[PBEsol ΔSCF on r2SCAN+rVV10 geometries] bare (110) face of RuAl, surface Ru atom (bonded to 6 Al and 4 Ru, and to O of the adsorbate; level with the adsorbate-free surface's top heavy atom) beside intact adsorbed MoOCl4, coverage = 1.00/nm2 (remark: its lab check passed, but had no case like this; at best metastable, as a reacted form is lower): Ru 3d5/2 binding energy shift relative to the substrate peak = -0.13 eV